As measured, GaP (F-43m) has a formation enthalpy of -24.9 kcal/mol (sphalerite, 298 K, from cell with black phosphorus, emf). HSE06+D3 predicts that cubic gallium phosphide has an enthalpy of formation of -0.51 eV/atom.

r2SCAN gives Os7Ga12Al12 in #200 an enthalpy of formation of -0.31 eV/atom.

r2SCAN gives LiY3C in #221 an enthalpy of formation of -0.14 eV/atom.

r2SCAN gives ZnBiAs in #92 an enthalpy of formation of -0.05 eV/atom.